Ta (Im-3m) | PBEsol | density of states within about 0.2 eV of the Fermi energy: 1.294 states/eV per atom | Fermi-surface average of v$_F$: 6.172 10⁵ m/s
GePt (F$\bar{4}$3m) | r²SCAN | density of states within about 0.2 eV of the Fermi energy: 0.409 states/eV per atom | Fermi-surface average of v$_F$: 9.832 10⁵ m/s
NiPtRuSi6 (Imm2) | PBE | density of states within about 0.2 eV of the Fermi energy: 0.246 states/eV per atom
BiCu (P6$_3$/mmc) | PBE | density of states within about 0.2 eV of the Fermi energy: 0.418 states/eV per atom | Fermi-surface average of v$_F$: 8.600 10⁵ m/s
α-TiO (C2/m), -1% biaxial strain in the (001) plane | PBEsol (remark: doubtful) | density of states within about 0.2 eV of the Fermi energy: 0.378 states/eV per atom
SSeSn (P$\bar{6}$m2), cell parameters taken from MoSSe | PBEsol | density of states within about 0.2 eV of the Fermi energy: 0.450 states/eV per atom
breithauptite (NiSb) (P63/mmc), started as P63/mmc | PBE | density of states within about 0.2 eV of the Fermi energy: 0.539 states/eV per atom | Fermi-surface average of v$_F$: 5.950 10⁵ m/s
rock-salt InP | PBE | density of states within about 0.2 eV of the Fermi energy: 0.555 states/eV per atom | Fermi-surface average of v$_F$: 7.092 10⁵ m/s
N$_5$Nb$_3$Ti$_2$ (C2/m), -1% uniaxial deformation along [100] | optB88-vdW | density of states within about 0.2 eV of the Fermi energy: 0.441 states/eV per atom
NbZrO4 (P-4m2), -1.5% biaxial strain in the (110) plane, other dimensions held | PBEsol | density of states within about 0.2 eV of the Fermi energy: 0.633 states/eV per atom
δ-NW, (0001) biaxial strain, ε = +2% | SCAN | density of states within about 0.2 eV of the Fermi energy: 0.468 states/eV per atom | Fermi-surface average of v$_F$: 7.484 10⁵ m/s
Ag$_5$CuSn$_2$ (Pmm2), -0.75% uniaxial deformation along [100] | PBE | density of states within about 0.2 eV of the Fermi energy: 0.298 states/eV per atom | energy relative to the unstrained structure: 0.367 meV per atom | uniaxial stress (+ tensile, − compressive): -0.553 GPa